Relaxed structures from a DFT study of the etch step (*O)3Si(CH3) + HF(g) + H2O(g) → (*O)2SiF(CH3) + *OH + H2O(g) (HF breaking the Si-O back bond, with H2O as the proton's relay) on α-cristobalite SiO2(101) with 4.9 single silanols per nm²

They can include metastable forms, forms that only their symmetry keeps from distorting, and reference structures, such as a clean host or a free molecule. Many lattices were held, and may come from another functional. Learned potentials proposed many of the starting structures, and made any amorphous part.

A slab (1 C, 1 F, 21 H, 64 O and 32 Si atoms), relaxed in r2SCAN+rVV10 with the first 40 atoms held:
119
Lattice="12.8567 0 0 -2.0524 12.6918 0 0 0 25" pbc="T T F"
H 7.08 2.814 6
H 3.353 5.987 6
H -0.375 9.16 6
H 8.755 12.333 6
H 1.73 0.184 6.474
H 10.859 3.357 6.474
H 7.132 6.53 6.474
H 3.405 9.703 6.474
O 5.86 1.102 7.332
O 2.133 4.275 7.332
O 11.262 7.448 7.332
O 7.535 10.621 7.332
Si 6.589 2.542 7.355
Si 2.862 5.715 7.355
Si -0.866 8.888 7.355
Si 8.264 12.061 7.355
Si 2.254 0.295 7.843
O 9.267 0.518 7.774
Si 11.383 3.467 7.843
O 5.539 3.691 7.774
Si 7.656 6.64 7.843
O 1.812 6.864 7.774
Si 3.929 9.813 7.843
O 10.941 10.037 7.774
O 0 2.816 7.898
O 9.129 5.989 7.898
O 5.402 9.162 7.898
O 1.675 12.335 7.898
Si 5.232 0.017 8.345
O 2.383 1.84 8.29
Si 1.505 3.19 8.345
O 11.512 5.013 8.29
Si 10.634 6.363 8.345
O 7.785 8.186 8.29
Si 6.907 9.536 8.345
O 4.058 11.358 8.29
O 7.806 2.577 8.414
O 4.078 5.75 8.414
O 0.351 8.923 8.414
O 9.481 12.096 8.414
Si 1.647 8.06 8.841
Si 9.111 1.722 8.851
O 10.409 2.681 8.862
Si 5.379 4.892 8.854
O 6.679 5.851 8.864
O 2.95 9.018 8.87
Si 10.779 11.239 8.853
O -0.77 12.189 8.866
O 1.539 3.874 9.799
O 10.681 7.029 9.812
O 6.906 10.171 9.831
O 5.217 0.608 9.853
O 1.431 7.403 10.303
O 8.959 1.159 10.355
O 5.202 4.321 10.357
O 10.568 10.676 10.353
O 0.178 2.174 11.232
Si 0.896 3.625 11.249
O 9.186 5.404 11.207
Si 9.999 6.801 11.249
O 5.431 8.603 11.331
Si 6.261 9.999 11.299
Si 4.626 0.477 11.351
O 1.712 11.8 11.484
O -0.165 4.802 11.58
O 8.999 8.021 11.578
O 5.297 11.239 11.648
O 3.649 1.727 11.657
Si 1.932 7.653 11.813
Si 9.467 1.427 11.873
Si 5.699 4.568 11.882
Si 11.073 10.875 11.88
O 10.94 0.818 12.129
O 7.167 3.95 12.13
O 3.398 7.032 12.072
O 2.073 9.237 12.074
O -0.323 10.213 12.069
O 9.588 3.005 12.202
O 5.834 6.151 12.201
O 2.069 3.732 12.349
Si 8.711 4.35 12.349
O -1.623 12.436 12.264
O 5.821 0.498 12.434
Si 12.495 1.151 12.378
O 11.155 6.793 12.386
Si 4.922 7.469 12.363
O 7.444 9.985 12.402
Si 1.217 10.566 12.388
Si -0.386 5.919 12.731
O 8.42 0.695 12.848
Si 3.366 2.862 12.786
O 0.889 6.928 12.827
Si 8.759 9.114 12.752
Si 5.111 12.356 12.833
O 4.649 3.85 12.878
O 10.028 10.114 12.854
O -0.11 1.849 13.828
O 8.938 5.04 13.811
O 4.98 8.03 13.901
O 1.468 10.88 13.976
H 0.813 1.863 14.135
O 2.912 2.23 14.2
H 9.836 4.977 14.168
O -0.703 5.204 14.159
O 8.419 8.364 14.155
H -0.36 4.311 14.293
H 8.729 7.456 14.264
H 5.855 8.208 14.272
H 1.819 10.077 14.467
H 4.193 10.818 14.507
C 4.976 11.579 14.487
H 3.442 1.532 14.643
H 3.356 8.475 14.783
H 5.925 11.104 14.753
H 1.831 12.1 14.75
H 1.926 7.931 14.992
O 2.47 8.718 15.112
H 4.737 12.324 15.25
F 4.148 0.195 15.269
